DFT results

With r2SCAN+rVV10, we obtain for orthorhombic CsZr8W60Bi8 (space group Cmmm) a magnetic moment of 0.00 μB per atom.
With r2SCAN+rVV10, we obtain for hexagonal Ag3F2 (space group P6_3/mmc) a magnetic moment of 0.00 μB per atom.
With DFT-r2SCAN, we obtain for Ba2Mo2O4(OH)F7 (space group P1) a magnetic moment of 0.00 μB per atom.
Calculations on orthorhombic Ti3Sn12OsO32 (space group Fmmm) with r2SCANh (remark: the magnetic order is undecided) yield a magnetic moment of 0.04 μB per atom.
With r2SCAN+rVV10, we obtain for BaHg2S3 (space group C2) a magnetic moment of 0.00 μB per atom.
Calculations on tetragonal NaGaTe2 (space group I4/mcm) with DFT-r2SCAN yield a magnetic moment of 0.00 μB per atom.
Calculations on TlBaBi2Nb3O12 (space group R32) with DFT-r2SCAN yield a magnetic moment of 0.00 μB per atom.
With DFT-r2SCAN, we obtain for rhombohedral Sr3IrO6 (space group R-3c) a magnetic moment of 0.00 μB per atom.
Calculations on tetragonal Zr5CN4 (space group I4/m) with DFT-r2SCAN yield a magnetic moment of 0.00 μB per atom.
With r2SCAN+rVV10, we obtain for monoclinic lanthanum niobate (LaNbO4) (space group P2_1/c) a magnetic moment of 0.00 μB per atom.
With r2SCAN+rVV10, we obtain for orthorhombic K2GeP2 (space group Ibam) a magnetic moment of 0.00 μB per atom.
Calculations on tetragonal Li6Cd2ZnSi3Se12 (space group I-4) with r2SCAN+rVV10 yield a magnetic moment of 0.00 μB per atom.
Calculations on triclinic (NH4)3RbSn4Cl8F4 (space group P1) with HSEsol yield a magnetic moment of 0.00 μB per atom.
Calculations on rhombohedral Bi2Ge3Te6 (space group R-3m) with r2SCAN+D4 yield a magnetic moment of 0.00 μB per atom.
Calculations on Ba12Ru2O15 (space group C2/m) with DFT-r2SCAN yield a magnetic moment of 0.03 μB per atom.
Calculations on cubic PdInSb (space group F-43m) with DFT-r2SCAN yield a magnetic moment of 0.00 μB per atom.
Calculations on monoclinic Pb7PdAl16Se16S16 (space group P2) with HSEsol yield a magnetic moment of 0.00 μB per atom.
Calculations on monoclinic KLa(O2)2 (space group C2/m) with r2SCAN+rVV10 yield a magnetic moment of 0.00 μB per atom.
Calculations on tetragonal ScSbO4 (space group I4_1/a) with r2SCAN+rVV10 yield a magnetic moment of 0.00 μB per atom.
Calculations on trigonal Nb7In2C6 (space group P-3m1) with DFT-r2SCAN yield a magnetic moment of 0.00 μB per atom.
With DFT-r2SCAN, we obtain for orthorhombic Ga2BAs3 (space group Cmc2_1) a magnetic moment of 0.00 μB per atom.
Calculations on monoclinic USbO5 (space group C2/c) with r2SCAN+U yield a magnetic moment of 0.00 μB per atom.
With DFT-r2SCAN, we obtain for orthorhombic DyTm3O6 (space group Ibca) (remark: 4f moments left out) a magnetic moment of 0.00 μB per atom.
With DFT-r2SCAN, we obtain for Ba3ScPt2Zn2O3 (space group P4/mmm) a magnetic moment of 0.00 μB per atom.
Calculations on orthorhombic Mg2AlGe2P5 (space group C222_1) with DFT-r2SCAN yield a magnetic moment of 0.00 μB per atom.
With r2SCAN+rVV10, we obtain for SiSe (space group P21/c) a magnetic moment of 0.00 μB per atom.
Calculations on orthorhombic Ba2AcZr3AsO8 (space group Pmma) with DFT-r2SCAN yield a magnetic moment of 0.00 μB per atom.
Calculations on orthorhombic MnSn3O8 (space group Cmmm) with r2SCAN+rVV10 yield a magnetic moment of 0.00 μB per atom.
With r2SCAN+U, we obtain for tetragonal YBi2O4Cl (space group P4/mmm) a magnetic moment of 0.00 μB per atom.
Calculations on orthorhombic CsAuTlIn3 (space group Cmcm) with r2SCAN+rVV10 yield a magnetic moment of 0.00 μB per atom.
Calculations on monoclinic CeHfO4 (space group C2/c) with DFT-r2SCAN yield a magnetic moment of 0.00 μB per atom.
Calculations on tetragonal YHfSn (space group P4/nmm) with DFT-r2SCAN (remark: the magnetic order is undecided) yield a magnetic moment of 0.02 μB per atom.